Formula & Space group & Case & Functional & Result & observed \\
\hline
GeClBr & #12 & - & GLLB-SC & mean electron effective mass 0.53 electron masses & - \\
Ga2In5SbN8 & #156 & - & MACE-MPA-0 (machine-learned potential) & formation energy 0.0 eV per atom & - \\
NiAgI4 & #5 & - & DFT (PBEsol) & shortest distance from Ni to its first shell of neighbours 2.463 Å; longest distance from Ni to its first shell of neighbours 2.471 Å & - \\
Hg2Be4Se3Te3 & P3m1 & - & SG4 & formation energy -0.3 eV per atom & - \\
Sn4Ag3MgBa2 & #115 & - & PET-OMat-S (machine-learned potential) & shear modulus (Hill average) 18.93 GPa; Young's modulus (Hill average) 49.99 GPa; elastic constant C11 71.78 GPa; elastic constant C12 25.43 GPa; elastic constant C13 39.57 GPa; elastic constant C33 64.57 GPa & - \\
Cd5BeS3Te3 & Cm & - & DFT (r2SCAN) & mean electron effective mass 0.15 electron masses & - \\
Zn4STe3 & #156 & - & PET-OMat-S (machine-learned potential) & formation energy -0.5 eV per atom & - \\
PtNi3La4O10 & #2 & - & PET-OMat-S (machine-learned potential) & bulk modulus 125 GPa & - \\
Ir2Ni2GeSi & P4mm & - & DFT (r2SCAN) & formation energy -0.3 eV per atom & - \\
AlYO2S & #99 & under biaxial strain of -3.6% in the (001) plane, other dimensions fixed & HSE06+BSE & reflectance at 589 nm 14.96 %; refractive index at 589 nm 2.261 & - \\
Kr & Fm-3m & at 3 GPa & HSE06+D3 & lattice constant a 5.211 Å; density 3.934 g/cm³; mean distance to the nearest neighbour 3.684 Å; shortest distance from Kr to its first shell of neighbours 3.684 Å; longest distance from Kr to its first shell of neighbours 3.684 Å; change in volume -35.18 % & Kr (fcc, Fm-3m) at ambient pressure: a = 5.721 Å, density = 3.07 g/cm³ \\
SnMg2SiN4 & #82 & +2% [001] uniaxial strain & DFT (PBEsol) & lowest optical phonon at the zone centre (negative if imaginary) 221.8 cm⁻¹; mean electronic relative permittivity 5.242; long-wavelength refractive index (mean over directions) 2.289; birefringence (extraordinary less ordinary index) 0.092 & - \\
C16H10HgN4S4 & C2 & at 1 GPa & r2SCAN+D4 & theoretical band gap 2.6 eV & - \\
In8La2SrBa5 & #139 & +2% biaxial strain parallel to (100) & hybrid DFT (HSE06) & volume 37 Å³ per atom & - \\
Ni2SSe & #65 & - & SCAN & theoretical band gap 0.0 eV & - \\
Sr2TeSe2 & #139 & - & LAK & volume 32 Å³ per atom & - \\